Relaxed structures from a DFT study of interstitial F in amorphous InGaZnO4 of low density (4.75 g/cm³)

They can include metastable forms and reference structures, such as a clean host or a free molecule. Learned potentials proposed many of the starting structures, and made any amorphous part.

A periodic cell (FGa24In24O96Zn24, charge -1), relaxed in r2SCAN:
169
Lattice="13.9141 0 0 0 13.9141 0 0 0 13.9141" pbc="T T T"
O 12.051 2.229 0.01
O 6.282 9.031 0.119
Zn 4.728 1.405 0.248
O 11.013 8.862 0.219
Zn 7.688 13.779 0.246
O 3.61 5.875 0.271
Zn 2.278 9.863 0.295
O 9.205 0.982 0.408
O 6.686 1.558 0.38
In 7.315 7.204 0.514
O 6.563 12.288 0.562
O 3.981 13.565 0.583
In 11.078 10.986 0.67
In 13.241 8.476 0.756
O 0.314 5.635 0.934
O 1.409 8.274 0.89
O 8.973 10.923 1
O 13.083 10.548 1.15
Zn 9.348 4.796 1.31
O 11.299 4.344 1.431
Zn 2.149 6.517 1.417
O 4.799 3.173 1.518
Ga 5.114 12.584 1.634
O 8.98 6.639 1.706
Zn 5.417 9.027 1.82
Zn 10.37 7.933 1.933
O 11.652 0.354 1.974
Zn 6.658 2.644 1.977
Zn 12.729 5.526 2.129
O 2.143 10.918 2.102
In 11.607 2.409 2.317
O 12.245 7.487 2.336
O 6.294 7.324 2.426
O 7.958 4.148 2.502
O 4.997 10.899 2.665
O 3.844 8.44 2.773
Ga 9.116 10.887 2.828
In 0.227 11.133 2.815
O 10.813 11.682 2.784
Zn 4.081 4.068 3.025
O 2.862 5.652 3.07
Zn 7.579 6.033 3.177
O 9.565 9.164 3.214
Ga 3.29 10.116 3.288
O 5.573 13.383 3.268
Ga 11.661 13.147 3.425
O 13.333 2.467 3.465
O 6.959 1.991 3.806
O 10.066 2.586 3.837
O 13.49 12.801 3.871
O 12.498 5.287 4.026
In 4.708 6.938 3.953
O 7.89 11.503 4.02
Ga 6.078 11.762 4.009
Ga 8.331 3.216 4.072
O 5.628 5.069 4.184
Zn 12.635 7.221 4.337
O 13.811 10.046 4.533
O 3.88 2.823 4.551
Ga 1.842 5.805 4.636
O 0.729 7.264 4.57
In 5.294 1.214 4.731
O 8.523 6.642 4.715
Ga 13.223 3.833 4.788
In 13.574 0.899 4.907
O 11.574 0.193 4.99
O 2.762 9.819 4.99
In 9.504 8.364 5.098
O 1.058 4.268 5.21
Ga 1.167 8.912 5.223
O 3.378 6.132 5.649
O 11.463 8.033 5.609
O 5.459 11.03 5.567
In 10.624 1.894 5.733
O 8.193 4.041 5.687
Zn 2.213 2.82 5.809
O 5.769 7.459 5.843
O 4.281 13.703 5.787
O 1.389 1.138 5.866
Zn 13.789 11.548 5.887
O 12.506 2.67 6.039
In 4.715 4.305 5.962
Zn 8.339 11.442 5.98
In 7.391 6.026 6.282
O 8.173 9.475 6.288
O 1.562 12.163 6.482
In 5.991 9.335 6.735
O 5.708 2.096 6.771
O 9.781 12.338 6.797
Ga 5.307 12.538 6.752
O 7.087 12.829 6.782
Zn 2.537 13.787 6.764
O 9.047 1.488 6.915
Zn 3.942 7.205 7.125
O 1.178 8.982 7.053
Zn 12.053 9.033 7.077
O 12.517 10.912 7.119
In 2.7 10.614 7.247
In 7.52 2.922 7.309
O 3.313 3.479 7.29
O 6.127 4.824 7.474
O 4.072 9.075 7.561
O 8.585 6.767 7.892
In 8.615 13.651 7.974
Ga 4.349 2.222 8.125
O 4.194 11.925 8.056
Zn 8.557 8.739 8.215
In 10.973 11.545 8.294
O 10.334 9.404 8.412
O 3.434 0.693 8.471
O 6.814 9.491 8.688
O 8.641 3.691 8.823
Ga 0.667 9.078 8.815
O 4.106 6.606 8.918
O 12.858 8.502 8.858
Ga 8.633 5.5 9.222
O 1.533 10.692 9.185
O 9.811 12.8 9.522
O 7.752 0.833 9.556
O 5.181 2.987 9.614
In 5.29 5.133 9.634
O 6.222 12.268 9.767
In 4.267 13.232 9.765
Zn 3.657 8.162 9.869
Ga 11.484 9.154 9.895
Ga 5.923 10.46 9.947
O 1.616 8.082 10.035
Zn 8.659 2.426 10.27
O 7.141 5.775 10.294
O 11.632 10.915 10.328
O 4.139 10.003 10.363
O 9.774 5.29 10.668
Ga 2.433 10.731 10.783
Ga 7.135 13.512 10.797
O 5.497 0.434 11.223
O 10.962 7.98 11.172
Ga 5.588 2.297 11.301
O 3.023 12.441 11.251
Zn 11.284 6.127 11.353
In 10.097 11.967 11.377
F 9.901 1.779 11.634
O 4.535 5.125 11.626
O 7.316 3.003 11.69
O 6.364 10.166 11.722
Ga 1.1 8.147 11.798
O 3.935 7.993 11.992
In 8.118 5.227 12.069
O 1.567 6.306 12.137
O 1.585 9.885 12.225
O 9.299 10.208 12.223
O 8.152 12.807 12.165
Ga 3.403 6.301 12.412
O 12.369 5.036 12.494
Ga 9.941 8.544 12.609
Ga 4.939 9.39 12.598
O 4.434 2.58 12.686
O 13.4 7.704 12.679
O 8.678 7.25 12.819
Zn 3.708 12.452 12.997
Ga 0.012 5.916 13.092
O 11.211 12.47 13.104
Zn 8.359 2.326 13.231
In 7.579 10.855 13.295
O 9.488 4.056 13.372
Ga 11.346 3.833 13.484
O 3.975 10.608 13.622
In 4.967 4.356 13.657
O 6.823 5.304 13.726
In 11.077 0.445 13.828

A periodic cell (FGa24In24O96Zn24, charge -1), relaxed in HSE06:
169
Lattice="13.9141 0 0 0 13.9141 0 0 0 13.9141" pbc="T T T"
O 6.283 9.016 0.135
O 11.007 8.883 0.224
Zn 7.666 13.778 0.209
O 9.186 0.971 0.255
Zn 4.715 1.423 0.271
O 3.582 5.848 0.259
Zn 2.259 9.845 0.311
O 6.675 1.561 0.425
In 7.305 7.188 0.515
O 6.561 12.277 0.564
O 3.991 13.563 0.596
In 11.094 11 0.663
In 13.24 8.481 0.775
O 0.3 5.598 0.914
O 1.394 8.253 0.906
O 8.983 10.926 0.989
O 13.085 10.536 1.174
Zn 9.355 4.809 1.3
O 11.296 4.33 1.401
Zn 2.117 6.474 1.409
O 4.787 3.198 1.518
Ga 5.129 12.597 1.649
O 8.979 6.649 1.696
O 11.487 0.427 1.916
Zn 10.367 7.955 1.934
Zn 5.452 9.031 1.856
Zn 6.636 2.666 2.01
Zn 12.718 5.52 2.119
O 2.149 10.896 2.115
In 11.608 2.436 2.301
O 12.241 7.478 2.333
O 6.301 7.307 2.425
O 7.983 4.144 2.514
O 5.012 10.912 2.682
O 10.831 11.702 2.747
O 3.883 8.451 2.816
Ga 9.137 10.909 2.815
In 0.246 11.188 2.813
Zn 4.053 4.074 3.034
O 2.834 5.661 3.086
Zn 7.603 6.036 3.177
O 9.577 9.188 3.224
Ga 3.306 10.121 3.3
Ga 11.682 13.194 3.316
O 5.59 13.388 3.279
O 13.337 2.483 3.428
O 13.546 12.999 3.513
O 6.966 1.997 3.828
O 10.086 2.57 3.856
O 12.506 5.269 4.019
In 4.715 6.937 3.966
O 7.915 11.516 4.015
Ga 6.103 11.773 4.013
Ga 8.358 3.203 4.076
O 5.598 5.072 4.188
Zn 12.616 7.191 4.354
O 3.894 2.821 4.561
O 0.715 7.291 4.615
O 13.846 10.159 4.563
In 5.304 1.227 4.75
Ga 1.833 5.828 4.656
O 8.509 6.662 4.729
In 13.64 0.87 4.785
Ga 13.23 3.817 4.785
O 11.653 0.147 4.939
O 2.763 9.839 4.994
In 9.487 8.378 5.09
O 1.055 4.282 5.213
Ga 1.165 8.953 5.213
O 11.434 8.025 5.612
O 5.511 11.045 5.58
In 10.684 1.815 5.71
O 8.177 4.055 5.671
O 3.378 6.141 5.655
O 1.408 1.124 5.809
Zn 2.204 2.825 5.81
O 5.781 7.468 5.846
O 4.314 13.709 5.797
O 12.533 2.633 6.01
In 4.708 4.31 5.962
Zn 8.35 11.462 5.985
Zn 13.854 11.402 6.146
In 7.383 6.024 6.282
O 8.188 9.484 6.3
O 1.589 12.166 6.544
In 6.004 9.341 6.733
O 5.734 2.09 6.79
O 9.8 12.34 6.822
Ga 5.333 12.547 6.765
O 7.109 12.838 6.816
Zn 2.556 13.806 6.763
O 9.094 1.488 6.897
O 1.126 9.076 7.047
Zn 3.976 7.2 7.134
Zn 11.984 8.948 7.145
O 12.463 10.83 7.209
In 7.551 2.916 7.274
O 3.323 3.466 7.282
In 2.732 10.616 7.29
O 6.115 4.83 7.456
O 4.083 9.08 7.526
O 8.563 6.751 7.893
In 8.648 13.667 7.974
Ga 4.365 2.226 8.129
O 4.205 11.945 8.056
Zn 8.536 8.717 8.232
In 10.928 11.51 8.336
O 3.454 0.699 8.481
O 10.316 9.371 8.466
O 6.798 9.492 8.69
O 8.623 3.679 8.808
Ga 0.65 9.081 8.823
O 4.111 6.606 8.928
O 12.853 8.467 8.908
Ga 8.607 5.479 9.211
O 1.527 10.684 9.205
O 9.779 12.762 9.544
O 7.782 0.817 9.558
O 5.16 3.003 9.622
In 5.275 5.13 9.644
O 6.19 12.249 9.791
In 4.257 13.233 9.777
Zn 3.634 8.136 9.909
Ga 11.483 9.143 9.936
O 1.594 8.079 10.039
Ga 5.907 10.443 9.963
Zn 8.696 2.415 10.266
O 7.125 5.757 10.291
O 4.12 9.988 10.345
O 11.614 10.901 10.356
O 9.749 5.3 10.651
Ga 2.431 10.726 10.798
Ga 7.134 13.497 10.775
O 5.508 0.443 11.192
O 10.967 7.971 11.208
Ga 5.591 2.297 11.291
Zn 11.28 6.109 11.309
O 3.026 12.434 11.26
In 10.081 11.951 11.398
F 10.045 1.85 11.536
O 4.508 5.124 11.624
O 7.322 2.995 11.669
O 6.343 10.147 11.739
Ga 1.075 8.145 11.801
O 3.936 7.979 12.01
In 8.114 5.247 12.059
O 1.545 6.307 12.129
O 8.128 12.778 12.148
O 1.574 9.874 12.226
O 9.277 10.194 12.221
Ga 3.376 6.291 12.411
O 12.361 5.033 12.468
Ga 9.932 8.541 12.626
Ga 4.939 9.368 12.631
O 4.456 2.581 12.688
O 13.398 7.704 12.707
O 8.663 7.252 12.828
Zn 3.688 12.433 13.024
Ga 13.908 5.908 13.084
O 11.203 12.482 13.101
Zn 8.294 2.372 13.248
In 7.574 10.851 13.295
Ga 11.335 3.822 13.442
O 9.477 4.072 13.36
In 4.952 4.359 13.648
O 3.956 10.586 13.623
In 11.071 0.487 13.747
O 6.805 5.307 13.701
O 12.071 2.238 13.869
